Calculated properties

compound, case, functional, Co dopant magnetic moment [μ_B]
Co_Al at the Σ7 (321)[-111] STGB in CsCl-type RuAl, 1.0 solute atoms per nm², PBEsol, 1.20